Calculated properties

* SrAg2GaGe (I4mm): DFT-LDA lowest optical-branch frequency at the BZ center (negative for an imaginary mode) 53.93 cm-1
* Bi2CsRbS4 (No. 5): PET-OMat-S (machine-learned potential) lowest optical-branch frequency at the BZ center (negative for an imaginary mode) 35.67 cm-1
* wurtzite BN, uniaxial strain ε = -4.5% along [11-20]: DFT (PBEsol) lowest optical-branch frequency at the BZ center (negative for an imaginary mode) 468.2 cm-1, isotropic average of the lattice thermal conductivity tensor at 300 K 859.6 W/(m·K), κ_L (⊥ c, 300 K) 894.5 W/(m·K), lattice thermal conductivity in the c direction at 300 K 789.9 W/(m·K), orientation-averaged phonon thermal conductivity at 300 K for isotopically pure material 1568 W/(m·K) [measured: unstrained BN (hexagonal, P63/mmc): thermal conductivity 400 W/(m K) (in the basal plane, 298 K, bulk, approximate), thermal conductivity 1.7 W/(m K) (polycrystal, along c, 298 K, pyrolytic BN, textured); unstrained BN (zincblende, F-43m): thermal conductivity 7.4 W/(cm K)]
* GaLuTi (No. 129): hybrid DFT (HSE06) lowest optical-branch frequency at the BZ center (negative for an imaginary mode) 83.96 cm-1
* beta-cristobalite SiO2 (I-42d), +4.5% biaxial strain in the (110) plane, other dimensions held: DFT (r2SCAN) lowest optical-branch frequency at the BZ center (negative for an imaginary mode) 97.83 cm-1
* CoMo4Nb (No. 65): DFT (PBEsol) lowest optical-branch frequency at the BZ center (negative for an imaginary mode) 146.4 cm-1
* C2PSbTi4 (No. 187): PET-OMAD-S (machine-learned potential) lowest optical-branch frequency at the BZ center (negative for an imaginary mode) 101.3 cm-1
* CrMn2Ni (No. 123), uniaxial strain ε = +0.75% along [100]: MEAM (force field) lowest optical-branch frequency at the BZ center (negative for an imaginary mode) 166.8 cm-1
* CrMo3 (No. 71), (001)-plane biaxial strain: +2%: DFT (PBEsol) lowest optical-branch frequency at the BZ center (negative for an imaginary mode) 136.2 cm-1
* Al2NOSc6 (No. 225): DFT (PBEsol) lowest optical-branch frequency at the BZ center (negative for an imaginary mode) 120.2 cm-1, dimensionless electron–phonon coupling λ_el-ph 0.231, electronic mean free path at T = 300 K 7.115 nm
* PSi (No. 164), (0001)-plane biaxial strain: -1%: r²SCAN+D3(BJ) lowest optical-branch frequency at the BZ center (negative for an imaginary mode) 115.3 cm-1, isotropic average of the lattice thermal conductivity tensor at 300 K 83.04 W/(m·K), κ_L (⊥ c, 300 K) 122.0 W/(m·K), lattice thermal conductivity in the c direction at 300 K 5.210 W/(m·K), orientation-averaged phonon thermal conductivity at 300 K for isotopically pure material 85.39 W/(m·K)
* BeO (No. 223), pressure: 5 GPa: DFT (r2SCAN) lowest optical-branch frequency at the BZ center (negative for an imaginary mode) 330.9 cm-1, isotropic average of the lattice thermal conductivity tensor at 300 K 67.85 W/(m·K), orientation-averaged phonon thermal conductivity at 300 K for isotopically pure material 68.00 W/(m·K) [measured: BeO (P63mc) at ambient pressure: thermal conductivity 240 W/(m K) (substrate ceramic)]